compound  space group  theory  result
ScPaGe<sub>2</sub>O<sub>8</sub>  I-4m2, no. 119  r²SCAN shifted to the HSE06 gap + SOC  static refractive index n(0) 1.96; ε<sub>∞</sub> 3.82; index of refraction at 589 nm 1.99; birefringence in the long-wavelength limit 0.062; birefringence value (Δn) at λ = 589 nm 0.065; V<sub>d</sub> 35
Yb<sub>2</sub>CuGe<sub>4</sub>O<sub>12</sub>  P-1, no. 2  DFT (r2SCAN)  net magnetic moment μ 0.1 Bohr magnetons per atom
Hf<sub>2</sub>VZn  P4/mmm, no. 123  DFT (r2SCAN)  average volume per atom 18 Å³ per atom
Y<sub>4</sub>Pd<sub>12</sub>In  Im-3m, no. 229  DFT (r2SCAN)  Y-4d N(E<sub>F</sub>) per eV per Y atom 0.14; Pd-4d N(E<sub>F</sub>) per eV per Pd atom 0.072; In-5s N(E<sub>F</sub>) per eV per In atom 0.043; In-5p N(E<sub>F</sub>) per eV per In atom 0.47
CrNi<sub>5</sub>Pd<sub>2</sub>  I4/mmm, no. 139  DFT (r2SCAN)  mean Cr Bader volume 9.9 Å³; mean Ni Bader volume 11.4 Å³; mean Pd Bader volume 14.5 Å³
Zr<sub>8</sub>C<sub>4</sub>ON<sub>3</sub>  R-3m, no. 166  DFT (r2SCAN)  Zr-4d N(E<sub>F</sub>) per eV per Zr atom 0.34; C-2p N(E<sub>F</sub>) per eV per C atom 0.091; O-2p N(E<sub>F</sub>) per eV per O atom 0.084; N-2p N(E<sub>F</sub>) per eV per N atom 0.098
C16H24Br2O8  P-1  r²SCAN+rVV10  hole effective mass at 11° from the b axis 16 m_e; m<sub>h</sub> at 3° to [100] 32 m_e
Cs<sub>2</sub>Hg<sub>3</sub>Br<sub>8</sub>  Cm, no. 8  r²SCAN+rVV10  E<sub>form</sub> -1.0 eV/atom
CaPd<sub>2</sub>In<sub>7</sub>  I4/mmm, no. 139  DFT (r2SCAN)  interband contribution to ε<sub>2</sub> at 0.5 eV 74; interband contribution to ε<sub>2</sub> at 0.75 eV 54; interband contribution to ε<sub>2</sub> at 1 eV 46; interband contribution to ε<sub>2</sub> at 1.25 eV 36; interband contribution to ε<sub>2</sub> at 1.5 eV 36; interband contribution to ε<sub>2</sub> at 2 eV 22
BaLaMnSe<sub>3</sub>  Cmcm, no. 63  r²SCAN+rVV10  electronic DOS at the Fermi energy 0.41 per eV per atom
Mg<sub>2</sub>InN  P6<sub>3</sub>/mmc, no. 194  DFT (r2SCAN)  theoretical energy band gap 0.0 eV
YIr4B4  P42/n  DFT (r2SCAN)  plasma frequency 2.41 eV; Fermi-surface rms average of v<sub>F</sub> 3.41 ×10⁵ m/s; ρλ 31.0 ×10⁻¹⁶ Ω m²; plasma frequency along the direction where it is lowest 1.69 eV; maximum plasma frequency 3.42 eV; electrical resistivity times electron mean free path (ρ·λ) for transport along the best axis 17.0 ×10⁻¹⁶ Ω m²
Ti<sub>5</sub>VFe<sub>4</sub>  P4/mmm, no. 123  DFT (r2SCAN)  d ln M/d ln V 2.88; bulk modulus B 177 GPa
Ag<sub>5</sub>BS<sub>4</sub>  Pmmn, no. 59  hybrid DFT (HSE06)  theoretical smallest valence-to-conduction band separation at the same k-point 0.43 eV; theoretical fundamental gap including spin–orbit effects 0.43 eV; theoretical smallest same-k valence-to-conduction gap with SOC 0.43 eV
ordered Ta<sub>0.5</sub>Nb<sub>0.5</sub>W<sub>0.5</sub>Mo<sub>1.5</sub>  P2<sub>1</sub>/m, no. 11  DFT (r2SCAN)  Mo 4d electron count per atom (filled states) 5.2; occupied Mo 4d band center relative to the Fermi level -2.50 eV
NbCrSi  P-62m, no. 189  DFT (r2SCAN)  Nb-4d N(E<sub>F</sub>) per eV per Nb atom 0.61; Cr-3d N(E<sub>F</sub>) per eV per Cr atom 0.66; Si-3p N(E<sub>F</sub>) per eV per Si atom 0.10
SrMgIn  P4/nmm, no. 129  DFT (r2SCAN)  E<sub>form</sub> -0.4 eV/atom
Y<sub>2</sub>Ag<sub>4</sub>Al<sub>3</sub>  Fmmm, no. 69  DFT (r2SCAN)  mean atoms-in-molecules (AIM) charge on Y 1.64 e; mean atoms-in-molecules (AIM) charge on Ag -0.85 e; mean atoms-in-molecules (AIM) charge on Al 0.03 e
AuIn<sub>5</sub>Te<sub>8</sub>  C2, no. 5  r²SCAN+rVV10  elastic constant C<sub>11</sub> 54.7 GPa; elastic constant C<sub>12</sub> 24.0 GPa; elastic constant C<sub>13</sub> 11.2 GPa; elastic constant C<sub>22</sub> 41.6 GPa; elastic constant C<sub>23</sub> 23.7 GPa; elastic constant C<sub>33</sub> 54.6 GPa
Sr<sub>3</sub>Ir<sub>2</sub>Zn<sub>3</sub>  Cmcm, no. 63  DFT (r2SCAN)  E<sub>form</sub> -0.4 eV/atom
Y<sub>4</sub>AuInO  Cmcm, no. 63  DFT (r2SCAN)  Y 4d electron count per atom (filled states) 1.9; occupied Y 4d band center relative to the Fermi level -2.09 eV; Au 5d electron count per atom (filled states) 9.5; occupied Au 5d band center relative to the Fermi level -4.90 eV; In 5s electron count per atom (filled states) 1.2; occupied In 5s band center relative to the Fermi level -5.78 eV
La<sub>2</sub>Mg<sub>3</sub>Ni<sub>2</sub>Zn  Cm, no. 8  DFT (r2SCAN)  interstitial electron count per f.u. 0.24
BaCuNpSe<sub>4</sub>  P2<sub>1</sub>/m, no. 11  r²SCAN+rVV10  net magnetic moment μ 0.0 Bohr magnetons per atom
RbIO<sub>3</sub>  R3m, no. 160  DFT (r2SCAN)  conduction-band effective mass parallel to the ab plane 0.59 m_e; c-axis electron effective mass 0.58 m_e